At the HSE06+D3(BJ) level, a neutral Te interstitial in Mo3S3Se2Te (space group P3m1) (36-atom cell) shows a cell spin magnetic moment of 0.000 Bohr magnetons and a largest local magnetic moment (spin contribution) of 0.000 Bohr magnetons.
At the PET-OMAD-S (machine-learned potential) level, SrCsSb (space group P4/nmm) shows a cell volume per atom of 46.1 Å^3/atom.
At the DFT-HSE06 level, Ga₂SSeTe (010) (space group Cm) (7.8 Å thin film) shows a calculated band gap of 2.69 eV.
At the DFT-r2SCAN level, Pd₂PtTe₃Se₃ (112̄0) (space group P3m1) (3.9 Å thin film) shows a mean density of states in a window of roughly ±0.2 eV centred on E_F of 0.430 states/eV per atom.
At the DFT-HSE06 level, a Vac_C (q = 0) center in Ge₈SiC (space group Imm2) (pure-element reservoirs, 50-atom supercell) (remark: doubtful: it includes the strain energy of another functional's geometry) shows an energy of formation of -1.10 eV.
According to DFT-PBEsol, a Vac_Si (q = 0) center (next to 4 Mo, 1 Nb and 5 Si) in Mo₂WNbSi₈ (space group I4/mmm) (24-atom simulation cell) has a mean density of states in a window of roughly ±0.4 eV centred on E_F of 0.383 states/eV per atom.
At the DFT-r2SCAN level, Au substituting for Pt in PtCuAl6 (space group Pmmm) (25% Au) (remark: doubtful: the k-mesh, or the interpolation on it, may be too coarse) shows a mean density of states in a window of roughly ±0.4 eV centred on E_F of 0.336 states/eV per atom.
According to DFT-PBEsol, a film, in (101) orientation, of Sn₄AuIr (approx. thickness: 11 Å, orientation: {111} (parent cubic basis), substitution: Ge for outermost Sn) has a mean density of states in a window of roughly ±0.2 eV centred on E_F of 0.412 states/eV per atom.
According to DFT-r2SCAN, Ni₄PdCoPt₂Si₄ (space group I4mm) has a cell volume per atom of 12.2 Å^3/atom.
At the DFT-HSE06 level, a P_Al (q = 0) center in Al₂Ga₂P₃Sb (space group C2) (32-atom simulation cell) (remark: doubtful) shows a calculated largest energy gap near the Fermi level of 0.414 eV.
According to DFT (LDA), Pd₃Zr (100) (space group I4/mmm) (4.0 Å thin film) has a calculated band gap of 0.00 eV.
At the DFT-HSE06 level, SrZn2AlSi (space group I4mm) shows a calculated band gap of 0.00 eV.
According to DFT-PBEsol, Al₄RhEuSiGe (space group I4/mmm) has a calculated band gap of 0.00 eV.
At the DFT-PBEsol level, the (100) surface of Hg5SeTe4 (space group I-4) (10.2 Å film) shows an E_vac − E_VBM of 5.25 eV.
According to DFT-HSE06, PdPt₄Fe₅ (space group P2/m) has a magnetic moment per atom of 1.81 μB per atom.
According to DFT-HSE06, a Se_Br center in PbCs₂GeBr₆ (space group Fm3̄m) (Se doping level: 4.17%) has a calculated largest energy gap near the Fermi level of 1.479 eV and a calculated HOMO-LUMO energy gap ΔE_HL of 0.000 eV.
According to DFT-r2SCAN, InAu₄Sc₅ (101) (space group P4/mmm) (13.2 Å thin film) has a workfunction of 3.66 eV.
At the DFT-HSE06 level, SnTiZr (100) (space group I4/mmm) (5.9 Å thin film) shows a mean density of states in a window of roughly ±0.2 eV centred on E_F of 0.506 states/eV per atom and a spin polarization near the Fermi level of 20.37 %.
At the DFT-PBEsol level, Pt₃TiSi₆ (space group P3m1) shows a mean density of states in a window of roughly ±0.4 eV centred on E_F of 0.370 states/eV per atom.
At the r2SCAN+D3(BJ) level, a Mg_Bi center (next to 6 Te) in Bi₂Sb₄Se₃Te₆ (space group P3m1) (1 in every 6 substituted) shows an a-axis length of 4.211 Å, a c-axis lattice parameter of 30.38 Å, an average nearest-neighbor distance at the 6-coordinate dopant site of 2.987 Å and a lattice volume change on a per-atom basis of -1.170 %.
At the DFT-PBEsol level, LiNaCs₂Se₂ (space group P4̄m2) shows an a-axis length of 4.813 Å, a c-axis lattice parameter of 7.925 Å, a ρ of 4.104 g/cm³, an average nearest-neighbor distance of 3.091 Å and an avg. distance from Se to its 4 NNs of 2.823 Å.
At the DFT-HSE06 level, MnCaSb₂ (100) (space group P4/nmm) (6.4 Å thin film) (remark: not the ground state; doubtful) shows a workfunction of 3.99 eV.
At the DFT-PBEsol level, ZrWO4 (space group I41/amd) shows a cell volume per atom of 10.3 Å^3/atom.
According to DFT-HSE06, Ga substituting for Si in WCoGe2Si2 (space group P4/mmm) (25% Ga) has a mean density of states in a window of roughly ±0.4 eV centred on E_F of 0.154 states/eV per atom.